With HSE06, we obtain for InCuTe2 (R3m) (remark: doubtful: it includes the strain energy of another functional's geometry) an energy per atom referenced to the I-42d structure of 53.61 meV atom⁻¹. Calculations on AlAgS2 (P3m1) with PBEsol yield an energy per atom referenced to the I-42d structure of 26.94 meV atom⁻¹. With CAM-B3LYP, we obtain for CdI2-type SiS2 (remark: doubtful: it includes the strain energy of another functional's geometry) an energy per atom referenced to the I-42d structure of 228.0 meV atom⁻¹. Calculations on InCuSe2 (P3m1) with HSE06 (remark: doubtful: it includes the strain energy of another functional's geometry) yield an energy per atom referenced to the I-42d structure of 76.17 meV atom⁻¹. Calculations on AgAlSe2 (P42/m) with LDA (VWN) (remark: doubtful: it includes the strain energy of another functional's geometry) yield an energy per atom referenced to the I-42d structure of 109.9 meV atom⁻¹.